Calculated properties

DFT-PBEsol run on Ga diffusion along the Σ5 (310)[001] symmetric tilt grain boundary in fcc Rh (remark: the same calculation in r2SCAN missed its lab check) finished: E_m(Ga_Rh–V_Rh) along [001] = 0.97 eV, E_m(Ga_Rh–V_Rh) along [1-30] = 1.08 eV, migration activation energy E_m of interstitial(cy) Ga parallel to [1-30] = 1.01 eV
r2SCAN+rVV10 run on shorted capacitor of wurtzite Al0.67Sc0.33N (0001) on Mo(110) and under Ti-ended TiN(111), 8 cation planes thick, ordered alloy with zigzag chains of the rarer cation, bcc Mo and rock-salt TiN strained to fit the film, abrupt single-domain model, polarized away from the top interface, planes counted from the interface that the polarization points away from (remark: not checked against measurements; the top electrode is strained by up to 5.6%) finished: out-of-plane polar cation–anion displacement δ_z in cation plane 7 = 0.53 angstrom, out-of-plane polar cation–anion displacement δ_z in cation plane 8 = 0.56 angstrom
optB88-vdW//rev-vdW-DF2 run on reaction Pt(CH2CHCH2)2* → Pt(CH2CHCH2)(CH2CHCH)* + H* on Si-terminated PtSi(011) (axes b < a < c) precovered with 3.8 CH3 per nm², lateral cell area: 1.58 nm² (remark: the same calculation in rev-vdW-DF2 missed its lab check on clean surfaces' barriers; the barrier may be too high, as the path starts above the reactants' lowest state; the layer rearranges into a higher form than its reference, and a lower one may exist; the barrier may be too low, as DFT didn't follow the whole path) finished: E_TS − E(gas-phase reactant) = -0.94 eV, change in transition-state energy from the clean surface, with both energies relative to the gas = 1.97 eV
HSE06 on r2SCAN geometries run on a-Ga2O3, Ga atom (bonded to 4 O; 3.18 Å from the defect) at interstitial H (charge -1; as H on metal; nearest metals Ga at 1.7 Å, Ga at 1.8 Å, Ga at 2.6 Å, Ga at 2.9 Å and Ga at 3.2 Å) (remark: such values missed their lab check; a learned potential made the glass; usually not the lowest form at this charge) finished: quadrupole interaction constant C_Q of the ⁷¹Ga nucleus = -24.9 MHz
LAK ΔSCF on r2SCAN geometries run on amorphous In-Zn oxide (In:Zn = 1:5), Zn atom (neighbours O at 1.95, 1.96 and 2.04 Å; H at 1.68 Å; nearest metal Zn at 2.97 Å; 1.68 Å from the defect) at an O vacancy holding two H (charge +2; as one H on metal and a hydroxyl; the missing O was bonded to 2 In and 2 Zn; nearest metals Zn at 1.8 Å, In at 2.4 Å, In at 2.4 Å, Zn at 2.8 Å and Zn at 3.6 Å) (remark: not checked against measurements; a learned potential made the glass; without the cell's charged background, about 0.2 eV higher per unit of positive charge) finished: Zn 2p BE shift vs. mean Zn BE of the defect-free film = 0.11 eV
DFT-r2SCAN run on interstitial Co atom in amorphous hydrogenated silicon carbonitride, a-SiCN:H, containing 21 at.% H, q = +1 e, averaged over the simulation cells (remark: the glass is a bond-switching model; the guest binds to a flaw of the glass in some cells) finished: Q_Bader(Co) at the initial minimum of the migration path = 0.52 e, total magnetic moment in the initial state of migration = 1 μ_B, d_NN(Co) in the initial state of migration = 1.89 angstrom, E_strain(IS) of the amorphous host, migration = 1.02 eV
r2SCAN ΔSCF on r2SCAN+rVV10 geometries run on clean (-111)-oriented monoclinic HfO2 surface, F atom (in F5W; bonded to W, and to Hf of the surface; F-W 2.13 Å, F-surface Hf 2.17 Å) of the adsorbed product of the step WF6 → WF5* + F*, areal coverage of 0.76 per square nanometer (remark: not checked against measurements; the product may have lower forms) finished: F 1s core-level shift (CLS) from the line of F bound to W in gas-phase WF6 = -3.01 eV, initial-state component of the F 1s binding energy shift with respect to F bound to W in gaseous WF6 = -1.66 eV, final-state relaxation contribution to the F 1s chemical shift from fluorine bonded to tungsten in the free WF6 molecule = -1.35 eV
B3LYP-D4/C-PCM run on aqueous cleavage of the Si-N bond of Si(SiH3)2(NH2)-NHSiH3 (a cluster model of silicon-rich nitride) by F⁻, 1 M etchant, 3 more waters treated explicitly, associative channel (remark: this method missed its lab check; rough, as its top isn't a saddle; ωB97M-V's Si-N barriers are far below those from measured etch rates) finished: G(top) − G(bottom) at 25 °C for the two points that set the ωB97M-V barrier = 90.8 kJ mol⁻¹
transition-state theory on RPBE with r2SCAN+rVV10's prefactor run on isolated H adatom on Nb(110) (remark: the same calculation in r2SCAN+rVV10 missed its lab check on barriers) finished: adatom hop rate per path along the easy diffusion direction at 25 °C = 9e+08 s⁻¹, adatom hop rate per path along the easy diffusion direction at 100 °C = 6.4e+09 s⁻¹, adatom hop rate per path along the easy diffusion direction at 250 °C = 6.2e+10 s⁻¹, adatom hop rate per path along the easy diffusion direction at 400 °C = 2.2e+11 s⁻¹
LAK on r2SCAN geometries run on a-In2O3, O atom (bonded to 3 In at 2.02 to 2.12 Å), quenched, defect-free, sample ID 7 (remark: such values missed their lab check; a learned potential made the glass) finished: ¹⁷O QCC (C_Q) = 4.85 MHz
HSE06 on r2SCAN geometries run on amorphous 2:3:1 indium-gallium-zinc oxide, Ga atom (neighbours O at 1.85, 1.92, 1.94 and 2.00 Å; H at 1.70 Å; nearest metal Ga at 2.90 Å; 1.7 Å from the defect) at interstitial H (charge -1; as H on metal; nearest metals Ga at 1.7 Å, Zn at 1.8 Å, Ga at 2.7 Å, Ga at 3.1 Å and In at 3.2 Å) (remark: such values missed their lab check; a learned potential made the glass; usually not the lowest form at this charge) finished: quadrupole interaction constant C_Q of the ⁷¹Ga nucleus = 10.7 MHz, quadrupolar asymmetry parameter η_Q = 0.64
ωB97M-V on a saddle from the learned potential OrbMol-v2 run on the gas-phase ligand exchange MoH(O)2Cl + AlH3 → MoH2(O)2 + AlH2Cl (remark: not checked against measurements; DFT didn't confirm this saddle) finished: relative electronic energy of the singlet TS for step 2 of 2 (separated reactants taken as zero) = -130.5 kJ mol⁻¹
r2SCAN+rVV10 run on unsupported orthorhombic GeO2(001) film (α-PbO2 type, Pbcn, 4 cation layers), orientation given in the axes of a 4.3 × 5.3 × 4.8 Å cell, both faces clean (remark: not checked against measurements) finished: effective CN in cation plane 1, numbered from the surface inward and averaged over both faces = 4.8
r2SCAN+rVV10 run on tetragonal (P4mm) PbZr0.5Ti0.5O3(001) sandwiched between short-circuited V(001) electrodes, 17 cation planes thick, ending in PbO, ordered alloy, bcc V strained to fit the film, single domain, planes counted from the interface that the polarization points away from (remark: not checked against measurements; the electrode is strained by up to 5.3%; an interface reacted) finished: out-of-plane polar cation–anion displacement δ_z in cation plane 7 = 0.47 angstrom, out-of-plane polar cation–anion displacement δ_z in cation plane 8 = 0.35 angstrom, out-of-plane polar cation–anion displacement δ_z in cation plane 9 = 0.47 angstrom, out-of-plane polar cation–anion displacement δ_z in cation plane 10 = 0.35 angstrom, out-of-plane polar cation–anion displacement δ_z in cation plane 11 = 0.47 angstrom, out-of-plane polar cation–anion displacement δ_z in cation plane 12 = 0.35 angstrom
r2SCAN+rVV10 run on silicon-rich amorphous SiN:H network in which H makes up 13% of the atoms (Si52N56H16 cell), one HF molecule, energetically preferred site in one glass model, centered 2.29 Å from the nearest atom of the unperturbed network, closest approach H–N at 1.62 Å, guest at rest (remark: the glass is a bond-switching model; for the intact gas, which may also react with the glass) finished: net Bader charge on the molecule = -0.09 e, bond distance within the molecule = 0.990 angstrom, displacement of the most displaced atom of the amorphous host = 0.28 angstrom, distortion energy of the glass matrix = 0.10 eV
LAK with a full core hole on r2SCAN geometries run on amorphous In-Ga-Zn oxide (In:Ga:Zn = 3:1:1), O atom (of a hydroxyl; neighbours In at 2.20 Å (which has 5 O), In at 2.22 Å (5 O), In at 2.40 Å (6 O); H at 1.003 Å; 1.0 Å from the defect) at interstitial H (charge +1; as a hydroxyl; nearest metals In at 2.6 Å, Ga at 2.7 Å, In at 2.7 Å, In at 2.8 Å and In at 2.8 Å) (remark: such values missed their lab check; a learned potential made the glass) finished: O K-edge NEXAFS onset shift referenced to the same atom without the defect = 1.55 eV, O K-edge XANES centroid shift (same atom, with defect minus without) = 0.88 eV